Simulation summary

[r²SCAN+rVV10] Sr3PdAs2 [Pnma]: formation energy = -1.19 eV per atom
[r2SCAN] L12 FeNi3 [Pm-3m, #221], (111) surface: adsorption energy of whole N2 in r2SCAN = -0.23 eV
[r²SCAN+rVV10] Laves phase CsBi2, (331) surface: work function = 2.76 eV
[r²SCAN+rVV10, with faces that a learned potential relaxed and DFT didn't] In6Se7 [P21/m, #11]: formation energy of a 5 nm particle, from slabs that a learned potential relaxed and DFT didn't = -0.558 eV per atom
[r²SCAN+U] CrTiNbO6 [P42nm, #102]: volume = 10.7 Å³ per atom
[r²SCAN+rVV10] Cu3SbTe4 [I-42m, #121], neutral Te vacancy: change of the net moment by a vacancy = 0.00 μB
[the study of adsorption in HSE06+D4 (starting from r²SCAN+rVV10's structures)] AgZn2BO4 [I-42m, #121], (103) surface: adsorption energy of CO by HSE06+D4 = -1.35 eV
[r2SCAN] LuPtGa5 [P4/mmm, #123], neutral Ga vacancy: change of the net moment by a vacancy = 0.00 μB
[BEEF-vdW, on RPBE's structures] Ta4MoC4 [I4/m, #87], (001) surface: adsorption energy of CO by BEEF-vdW = -1.66 eV
[r²SCAN+rVV10] α-CuV2O6 [P-1], (101) surface: surface energy = 0.86 J/m²
[r2SCAN] Cu4In [Imma, #74]: formation energy = 0.02 eV per atom
[r2SCAN] W5SiB18 [P3m1, #156]: formation energy = -0.14 eV per atom